formula & space group & system & functional & main component V_zz of the copper EFG tensor [10²¹ V/m²] & asymmetry parameter of the electric field gradient at the copper site & ⁶³Cu quadrupole coupling constant [MHz] & ⁶³Cu nuclear quadrupole resonance frequency [MHz] \\
\hline
IrCuAl2 & Cmme & element: Cu & DFT (r2SCAN) & -1.62 & 0.97 & 8.62 & 4.94 \\